Calculated properties

crystal	symmetry	method	result
Li2AlTeI3	Cm	r2SCAN+rVV10	frequency of the lowest-lying optic mode at the zone centre 30 cm^-1; maximum phonon frequency ω_max at Γ (with NAC) 393 cm^-1; average frequency ω_avg of the polar lattice vibrations 83 cm^-1
orthorhombic Bi1 Mo1 O6 Sb1	Pca2_1	r2SCAN	magnetic moment per atom 0.00 μ_B/atom
monoclinic Bi1 Ho3 O3	C2/m	r2SCAN	mass density 9.70 g/cc; formation energy ΔEcp relative to the most competing phases 34 meV atom⁻¹
monoclinic Au1 Br7 Te1	Cm	r2SCAN+D4	calculated minimum direct band gap 1.59 eV